Formula  Space group  System  Method  Result  measured
hexagonal CaAs  P-62m, #189  -  PBEsol  elastic stiffness constant C$_{33}$ 97.13 GPa; elastic stiffness constant C$_{44}$ 32.45 GPa; ν (Hill average) 0.249; longitudinal sound speed in the polycrystalline material 4.931 km s⁻¹; isotropic aggregate V$_S$ 2.850 km s⁻¹; Θ$_D$ (elastic) 319.4 K  -
tetragonal CdMgTe$_2$  P-4m2, #115  -  PBEsol  elastic stiffness constant C$_{33}$ 48.67 GPa; elastic stiffness constant C$_{44}$ 17.71 GPa; ν (Hill average) 0.352; longitudinal sound speed in the polycrystalline material 3.408 km s⁻¹; isotropic aggregate V$_S$ 1.628 km s⁻¹; Θ$_D$ (elastic) 169.0 K  -
Sc5Cu4Al  P4/mmm  -  PBEsol  elastic stiffness constant C$_{33}$ 127.9 GPa; elastic stiffness constant C$_{44}$ 61.02 GPa; ν (Hill average) 0.297; longitudinal sound speed in the polycrystalline material 5.558 km s⁻¹; isotropic aggregate V$_S$ 2.986 km s⁻¹; Θ$_D$ (elastic) 385.8 K  -
tetragonal CuMgBa$_6$  I4/mmm, #139  -  PBEsol  elastic stiffness constant C$_{33}$ 20.92 GPa; elastic stiffness constant C$_{44}$ 9.24 GPa; ν (Hill average) 0.223; longitudinal sound speed in the polycrystalline material 2.402 km s⁻¹; isotropic aggregate V$_S$ 1.435 km s⁻¹; Θ$_D$ (elastic) 132.2 K  -
cubic Ag$_7$Ni  Fm-3m, #225  -  r²SCAN  elastic stiffness constant C$_{33}$ 136.6 GPa; elastic stiffness constant C$_{44}$ 54.79 GPa; highest Γ-point phonon frequency of the simulation cell 192.0 cm^-1; ν (Hill average) 0.358; longitudinal sound speed in the polycrystalline material 3.956 km s⁻¹; isotropic aggregate V$_S$ 1.860 km s⁻¹  -
tetragonal CuZr$_2$Hf  P4/mmm, #123  -  r²SCAN  elastic stiffness constant C$_{33}$ 152.2 GPa; elastic stiffness constant C$_{44}$ 62.52 GPa; ν (Hill average) 0.310; longitudinal sound speed in the polycrystalline material 4.463 km s⁻¹; isotropic aggregate V$_S$ 2.341 km s⁻¹; Θ$_D$ (elastic) 287.2 K  -
tetragonal InCu$_4$Mg$_3$  I4/mmm, #139  -  r²SCAN  elastic stiffness constant C$_{33}$ 119.8 GPa; elastic stiffness constant C$_{44}$ 75.53 GPa; ν (Hill average) 0.251; longitudinal sound speed in the polycrystalline material 5.047 km s⁻¹; isotropic aggregate V$_S$ 2.911 km s⁻¹; Θ$_D$ (elastic) 387.0 K  -
tetragonal HgZr$_4$Hf  P4/mmm, #123  -  PBEsol  elastic stiffness constant C$_{33}$ 146.7 GPa; elastic stiffness constant C$_{44}$ 47.79 GPa; ν (Hill average) 0.341; longitudinal sound speed in the polycrystalline material 4.026 km s⁻¹; isotropic aggregate V$_S$ 1.980 km s⁻¹; Θ$_D$ (elastic) 237.5 K  -
tetragonal GaZnAg$_6$  P4/mmm, #123  -  PBEsol  elastic stiffness constant C$_{33}$ 125.3 GPa; elastic stiffness constant C$_{44}$ 53.05 GPa; ν (Hill average) 0.392; longitudinal sound speed in the polycrystalline material 3.860 km s⁻¹; isotropic aggregate V$_S$ 1.624 km s⁻¹; Θ$_D$ (elastic) 216.2 K  -
MoCo4Al5  P4/mmm  -  PBEsol  elastic stiffness constant C$_{33}$ 254.0 GPa; elastic stiffness constant C$_{44}$ 143.2 GPa; ν (Hill average) 0.288; longitudinal sound speed in the polycrystalline material 7.004 km s⁻¹; isotropic aggregate V$_S$ 3.819 km s⁻¹; Θ$_D$ (elastic) 554.5 K  -
hexagonal Ni$_2$Pd$_3$Ba  P6/mmm, #191  -  PBEsol  elastic stiffness constant C$_{33}$ 217.5 GPa; elastic stiffness constant C$_{44}$ 61.45 GPa; ν (Hill average) 0.322; longitudinal sound speed in the polycrystalline material 4.528 km s⁻¹; isotropic aggregate V$_S$ 2.318 km s⁻¹; Θ$_D$ (elastic) 300.4 K  -
Nb4W2PtCu  R-3m  -  PBEsol  elastic stiffness constant C$_{33}$ 352.0 GPa; elastic stiffness constant C$_{44}$ 45.34 GPa; ν (Hill average) 0.384; longitudinal sound speed in the polycrystalline material 4.856 km s⁻¹; isotropic aggregate V$_S$ 2.106 km s⁻¹; Θ$_D$ (elastic) 280.2 K  -
tetragonal AlTlMgTe$_4$  I-4, #82  lattice fixed to that of MgInAlTe$_4$  r²SCAN  elastic stiffness constant C$_{33}$ 39.45 GPa; elastic stiffness constant C$_{44}$ 20.27 GPa; ν (Hill average) 0.271; longitudinal sound speed in the polycrystalline material 2.985 km s⁻¹; isotropic aggregate V$_S$ 1.672 km s⁻¹; Θ$_D$ (elastic) 170.6 K  -
trigonal Ti$_2$VSi$_2$C$_5$  P3m1, #156  -  PBEsol  elastic stiffness constant C$_{33}$ 298.1 GPa; elastic stiffness constant C$_{44}$ 34.22 GPa; maximum local spin moment 0.041 Bohr magnetons; ν (Hill average) 0.352; longitudinal sound speed in the polycrystalline material 8.537 km s⁻¹; isotropic aggregate V$_S$ 4.076 km s⁻¹  -
trigonal Al$_2$CuNi$_3$  P3m1, #156  -  r²SCAN  elastic stiffness constant C$_{33}$ 337.2 GPa; elastic stiffness constant C$_{44}$ 62.25 GPa; ν (Hill average) 0.334; longitudinal sound speed in the polycrystalline material 5.976 km s⁻¹; isotropic aggregate V$_S$ 2.983 km s⁻¹; Θ$_D$ (elastic) 437.6 K  -
tetragonal NiRhTa$_4$  I422, #97  lattice fixed to that of Ta$_4$RhSn  r²SCAN  elastic stiffness constant C$_{33}$ 261.5 GPa; elastic stiffness constant C$_{44}$ 60.10 GPa; ν (Hill average) 0.333; longitudinal sound speed in the polycrystalline material 3.960 km s⁻¹; isotropic aggregate V$_S$ 1.984 km s⁻¹; Θ$_D$ (elastic) 251.9 K  -
tetragonal W$_5$Ti$_4$Hf  P4/mmm, #123  -  r²SCAN  elastic stiffness constant C$_{33}$ 241.3 GPa; elastic stiffness constant C$_{44}$ 42.51 GPa; ν (Hill average) 0.406; longitudinal sound speed in the polycrystalline material 4.316 km s⁻¹; isotropic aggregate V$_S$ 1.714 km s⁻¹; Θ$_D$ (elastic) 227.7 K  -
tetragonal GaRh$_2$YSi  P4/nmm, #129  -  HSE06  elastic stiffness constant C$_{33}$ 196.9 GPa; elastic stiffness constant C$_{44}$ 54.28 GPa; ν (Hill average) 0.362; longitudinal sound speed in the polycrystalline material 5.331 km s⁻¹; isotropic aggregate V$_S$ 2.476 km s⁻¹; Θ$_D$ (elastic) 324.1 K  -
Sc2Co3Fe  P63/mmc  -  PBEsol  elastic stiffness constant C$_{33}$ 250.9 GPa; elastic stiffness constant C$_{44}$ 48.91 GPa; maximum local spin moment 1.985 Bohr magnetons; ν (Hill average) 0.328; longitudinal sound speed in the polycrystalline material 5.703 km s⁻¹; isotropic aggregate V$_S$ 2.883 km s⁻¹  -
La2Ir3PdSi4  P-4m2  -  PBEsol  elastic stiffness constant C$_{33}$ 248.5 GPa; elastic stiffness constant C$_{44}$ 75.24 GPa; ν (Hill average) 0.364; longitudinal sound speed in the polycrystalline material 4.791 km s⁻¹; isotropic aggregate V$_S$ 2.213 km s⁻¹; Θ$_D$ (elastic) 286.0 K  -
tetragonal V$_5$S$_2$  I4/mmm, #139  -  rVV10  elastic stiffness constant C$_{33}$ 88.04 GPa; elastic stiffness constant C$_{44}$ 5.53 GPa; ν (Hill average) 0.335  -
hexagonal LuTlTe$_2$  P6$_3$/mmc, #194  lattice fixed to that of CsLuTe$_2$  CAM-B3LYP+SOC  elastic stiffness constant C$_{33}$ 35.56 GPa; elastic stiffness constant C$_{44}$ 4.00 GPa; ν (Hill average) 0.272; longitudinal sound speed in the polycrystalline material 2.138 km s⁻¹; isotropic aggregate V$_S$ 1.196 km s⁻¹; Θ$_D$ (elastic) 116.6 K  -
rhombohedral Pb$_5$Pt$_2$  R-3m, #166  -  PBEsol  elastic stiffness constant C$_{33}$ 79.46 GPa; elastic stiffness constant C$_{44}$ 25.14 GPa; ν (Hill average) 0.386; longitudinal sound speed in the polycrystalline material 2.694 km s⁻¹; isotropic aggregate V$_S$ 1.160 km s⁻¹; Θ$_D$ (elastic) 131.2 K  -
trigonal CrNaSe$_2$  P-3m1, #164  -  LDA  elastic stiffness constant C$_{33}$ 90.84 GPa; elastic stiffness constant C$_{44}$ 29.59 GPa; maximum local spin moment 2.726 Bohr magnetons; MCA energy (positive for easy-axis anisotropy) 0.006 meV/atom; magnetocrystalline anisotropy constant K (K > 0 for an easy axis) 0.052 MJ/m³; atomic orbital magnetic moment (most magnetic element) 0.004 Bohr magnetons  CrNaSe2 (R-3m): ordered moment 2.3 μB (for Cr, neutron diffraction)